Calculated properties

When trigonal YGaNpO6 in No. 163 is calculated with DFT-r2SCAN, the me* is 13.00 m₀.
When monoclinic CaScH5 in No. 15 is calculated with DFT-r2SCAN, the me* is 1.70 m₀.
When cubic BaAgP in No. 198 is calculated with r2SCAN+rVV10, the me* is 0.61 m₀.
When triclinic C18H15Cl3O2 in No. 2 is calculated with r2SCAN+rVV10, the me* is 5.20 m₀.
When monoclinic Li2PbCeSe4 in No. 10 is calculated with DFT-r2SCAN, the me* is 20.00 m₀.
We ran DFT-r2SCAN on trigonal AgGa(SeO4)2 in No. 147 and found that its me* is 0.44 m₀.
When trigonal CsUNb2O8 in No. 164 is calculated with r2SCAN+U, the me* is 1.90 m₀.
We ran DFT-r2SCAN on triclinic BaLaZnRuO6 in No. 1 and found that its me* is 4.50 m₀.
We ran DFT-r2SCAN on orthorhombic LaClF2 in No. 63 and found that its me* is 31.00 m₀.
We ran r2SCAN+rVV10 on monoclinic CsTeSe3 in No. 14 and found that its me* is 0.52 m₀.
When hexagonal Cs2BO3 in No. 194 is calculated with DFT-r2SCAN, the me* is 11.00 m₀.
When triclinic C2H6N4S in No. 2 is calculated with r2SCAN+rVV10, the me* is 4.90 m₀.
We ran DFT-r2SCAN on RbDy2CuS4 in Cmcm and found that its me* is 0.64 m₀.
We ran r2SCAN+rVV10 on monoclinic Na2BaCeSe4 in No. 10 and found that its me* is 18.00 m₀.
We ran DFT-r2SCAN on cubic K2SiF6 in Fm-3m and found that its me* is 0.57 m₀.
We ran r2SCAN+U on orthorhombic sodium ferrate (Na2FeO4) in No. 63 and found that its me* is 5.40 m₀.